Computed values

DFT (LDA) run on YScPt2 [Fm-3m] (remark: doubtful: it includes the strain energy of another functional's geometry) finished: heat of formation = -1.15 eV per atom
optPBE-vdW run on Sr4In2Au6Sn7Ge [I-42m] finished: heat of formation = -0.49 eV per atom
DFT-r2SCAN run on Ti4Co3Ni [Amm2] finished: heat of formation = -0.31 eV per atom
vdW-DF3-opt1 run on Sr2Zn2In3Ga3 [C2] finished: heat of formation = -0.37 eV per atom
DFT-r2SCAN run on Ga3P2Sb [Cm] finished: heat of formation = -0.35 eV per atom
DFT-r2SCAN run on AgIn2SbTe2 [Cmc2_1] finished: heat of formation = -0.26 eV per atom
DFT-PBEsol run on Cs2NiPo2 [Immm] finished: heat of formation = -0.48 eV per atom
r²SCAN+SOC run on CaSb [P6_3/mmc] finished: heat of formation = -1.07 eV per atom
PET-MAD-S 1.6 (machine-learned potential) run on ZnSnPBi [Cc] finished: heat of formation = -0.08 eV per atom
PBEsol+D3 run on Ga4As3Bi [P-43m] finished: heat of formation = -0.18 eV per atom
optPBE-vdW run on Hf3TiSe8 [P-3m1] finished: heat of formation = -1.31 eV per atom
DFT-PBEsol run on Ag2MnF6 [C2/m] finished: heat of formation = -1.75 eV per atom
r²SCAN+rVV10 run on Ag3ScAl2O6 [C2/m] (remark: doubtful: it includes the strain energy of another functional's geometry) finished: heat of formation = -2.34 eV per atom
PET-MAD-S 1.6 (machine-learned potential) run on La3InGa [Fmmm] finished: heat of formation = -0.57 eV per atom
PET-OMat-S (machine-learned potential) run on MgIn2SeSTe2 [P1] finished: heat of formation = -0.63 eV per atom
OFR2 run on Hf5Nb3In4 [Cm] (remark: doubtful: it includes the strain energy of another functional's geometry) finished: heat of formation = -0.12 eV per atom
DFT-r2SCAN run on Sr3SiS [Imma] finished: heat of formation = -1.13 eV per atom
MACE-MPA-0+D3(BJ) (machine-learned potential) run on Ag2CdSiS3Se [Cm] finished: heat of formation = -0.46 eV per atom
DFT-PBEsol run on Ta3Pd [Cmmm] finished: heat of formation = -0.17 eV per atom
DFT-PBEsol run on MnFe5GeGa [Amm2] finished: heat of formation = -0.12 eV per atom
rVV10 run on GaGeTe3 [P-31m] finished: heat of formation = -0.09 eV per atom
PET-OMAD-S (machine-learned potential) run on NbIr2Cu [I4/mmm] finished: heat of formation = -0.37 eV per atom
DFT-r2SCAN run on La3GaO [C2/m] finished: heat of formation = -1.46 eV per atom
r²SCAN-L run on HfPd2P2 [P-3m1] finished: heat of formation = -0.73 eV per atom
DFT-r2SCAN run on Ti2Co3Al2 [R3m] finished: heat of formation = -0.07 eV per atom
DFT-r2SCAN run on ScPd4ZnGa2 [Immm] finished: heat of formation = -0.71 eV per atom
DFT-HSE06 run on Ca4Zn2N2BiSb [Pm] finished: heat of formation = -0.76 eV per atom
AM05 run on MgCd2Zn5O8 [Pm] finished: heat of formation = -1.55 eV per atom
DFT-r2SCAN run on DyRh2Si2 [I4/mmm] finished: heat of formation = -1.18 eV per atom
DFT-HSE06 run on InSeO3F [P2_1/m] finished: heat of formation = -1.43 eV per atom
MACE-MPA-0 (machine-learned potential) run on Cd2OS [I-42d] finished: heat of formation = -0.87 eV per atom
DFT-r2SCAN run on Mg2In6Ga [Immm] finished: heat of formation = -0.03 eV per atom